BaLu2Te4 [Pnma] was studied in r2SCAN+rVV10, where its energy separation between the two highest valence bands equals 0.12 eV.

Within DFT-r2SCAN, orthorhombic In₃O₃N [Ima2, orthorhombic] is found to have a D(E_F) of 0.012 per eV per atom.